Simulation summary

At the optPBE-vdW level, Nb₂Te₃ (space group No. 11) shows a computed bandgap of 0.00 eV.

At the HSE06 level, Ta₂Co₃Au₂ (space group No. 166) shows a computed bandgap of 0.00 eV.

At the HISS+SOC level, the (112̄0) MgAuP surface (space group No. 156) (slab thickness = 8.2 Å) shows a computed bandgap of 0.68 eV.

At the HISS level, Mn₂Zn₅ (space group No. 15) (remark: not the ground state) shows a computed bandgap of 0.00 eV.

According to HSE12s, the (10-10) surface of BaPt3 (space group R-3m) (3.9 Å film) has a computed bandgap of 0.00 eV.

According to r²SCAN, the (100) SrMgPd surface (space group No. 62) (slab thickness = 7.5 Å) has a computed bandgap of 0.00 eV.

According to HSE06, Na₂Cu₂CrTe₄ (space group No. 12) has a computed bandgap of 0.00 eV.

At the mTASK level, the (112̄0) Sc₂SeS surface (space group No. 160) (slab thickness = 5.5 Å) shows a computed bandgap of 0.00 eV.

At the LDA level, a (110) film of AgBr (about 14 Å thick, with Cs for the outermost Ag) shows a computed bandgap of 0.00 eV.

According to HISS+SOC, a (110) film of LuCd (about 13 Å thick) has a computed bandgap of 0.00 eV.

At the r2SCAN+SOC level, the (100) SrAg₃Ga surface (space group No. 107) (slab thickness = 7.0 Å) shows a computed bandgap of 0.00 eV.

According to HISS, a sheet of PbSnS₂ (space group No. 14) (1 ML) has a computed bandgap of 2.49 eV. Experimentally, bulk PbSnS2 (Pnma) has an optical gap of 1.05 eV.